First-principles data

Q: What does a mean-field microkinetic model on rev-vdW-DF2 (worse than guessing on published processes) give for AB-type thermal ALD of Ru on Ru(0001) (A = RuOF4, B = 1,3-cyclohexadiene) (doses: 10 Pa for 2 s then 100 Pa for 10 s, with 5 s purges, chd: 1,3-cyclohexadiene) (remark: this model missed its lab check; no growth of Ru, with solid RuO2 favoured; that may be false, as this functional puts deposition too far uphill; not yet steady)?
A: The net number of Ru atoms deposited per unit area per cycle at 400 °C is 0.00 atoms/nm².